Calculated properties

elementary step Si3H8* → SiH3SiHSiH3* + H* on the Si termination of tetragonal WSi2(112) at 8.0 nm⁻² Cl precoverage, 1.24 nm² cell by harmonic transition-state theory on optB88-vdW//rev-vdW-DF2 (remark: the same calculation in rev-vdW-DF2 missed its lab check on clean surfaces' barriers; the layer has a lower arrangement that the search missed; the surface itself rearranges; counts from the reactant's rearranged layer; the top may be too high, as its layer is in a higher form than the reactant's; may include a further rebuilding of the surface) → log10 γ (reaction probability per gas-phase collision with the surface, no blocking by the layer, 300 °C) -14.3
Al2O3/Al0.25Ga0.75N(0001), O atom (bonded to 3 Al at 1.84 to 1.86 Å; 2.7 Å from the defect's centre; 5.0 Å into the amorphous Al2O3 from the interface at the Ga face (0001) of Al0.25Ga0.75N) at an O vacancy (charge +2; 3.6 Å into the amorphous Al2O3 from the interface at the Ga face (0001) of Al0.25Ga0.75N) in a stack by r2SCAN ΔSCF on HSE06 geometries (remark: atoms' shifts narrowly missed their lab check; one small model of the interface; the glass has partly ordered; includes a wider rearrangement of the stack) → O 1s BE shift (reference: mean peak position inside the amorphous Al2O3, defect absent) 0.99 eV
bare β-Si3N4(0001), surface Si atom (bonded to 3 N, and to O of the adsorbate; 0.3 Å below the adsorbate-free surface's top heavy atom; Si-N 1.62 to 1.80 Å, Si-adsorbate O 1.71 Å) beside intact adsorbed Mo(CO)6, coverage 0.67 per nm² by HSE06 ΔSCF on r2SCAN+rVV10 geometries (remark: its lab check passed, but had no case like this; the surface is metastable, as it has a lower form; at best metastable, as a reacted form is lower) → Si 2p3/2 core ionization energy (relative to the vacuum level of the surface with no adsorbate, calibrated using one experimental peak) 106.78 eV, Si 2p3/2 binding energy shift relative to the substrate peak -0.03 eV
gaseous WO(OH), name: hydroxooxotungsten by G0W0@ωB97X-D3(BJ)//ωB97X-D3(BJ) (remark: not checked against measurements) → ionisation energy of occupied level 1, counted from the highest, degenerate levels grouped 8.8 eV, ionisation energy of occupied level 2, counted from the highest, degenerate levels grouped 8.9 eV, ionisation energy of occupied level 3, counted from the highest, degenerate levels grouped 9.2 eV, ionisation energy of occupied level 4, counted from the highest, degenerate levels grouped 12.1 eV, ionisation energy of occupied level 5, counted from the highest, degenerate levels grouped 12.2 eV, ionisation energy of occupied level 6, counted from the highest, degenerate levels grouped 12.5 eV
Ga-Zn-O in the amorphous phase (Ga:Zn at. ratio 1:1), O atom (bonded to 2 Ga and 2 Zn; 3.11 Å from the defect) at interstitial H (charge -1; as a hydroxyl; nearest metals Zn at 2.2 Å, Zn at 2.4 Å, Ga at 2.5 Å, Ga at 3.0 Å and Ga at 3.0 Å) by r²SCAN (remark: not checked against measurements; a learned potential made the glass; metals trap two of the electrons; includes a lasting rearrangement of the glass; without the cell's charged background, about 0.2 eV higher per unit of positive charge; with the core hole its sign may differ) → O 1s binding energy shift in the initial-state approximation, relative to the O mean in the pristine film 0.14 eV, initial-state ΔBE(O 1s) vs. the same atom without the defect -0.22 eV
Co (cobalt) (space group Fm-3m, No. 225), step running along the [010] direction on the (100) facet, unreconstructed, one layer high, from the vicinal (301) surface with terraces 5.2 Å wide by r2SCAN+rVV10 on rescaled PBEsol geometries (remark: this method missed its lab check; a single point with large forces left, so relaxing it would change the energy) → step energy per repeat unit along the edge 628 meV, E_step per unit length 179.3 meV/Å
gaseous Fe(CO)2(thf), name: dicarbonyl(tetrahydrofuran)iron by ωB97M-V//ωB97X-D3(BJ) (remark: not checked against measurements; spin-contaminated; a ground state's spin is unsure) → EA_ad 0.17 eV
germanium–oxygen bond rupture by H2O2 in water, with the oxygen–oxygen bond preserved, for the GeF3–OSi(OH)3 cluster representing germanium silicate, 3 further explicit waters, etchant at 1 mol/L, associative path by r2SCAN-D4/SMD//B3LYP-D4 (remark: this method missed its lab check; no saddle was found, so a constrained structure stands in for it) → Gibbs energy of activation Δ‡G for TS1 measured from the isolated reactants (formation of the Ge-O bond, 25 °C) 11.4 kJ mol⁻¹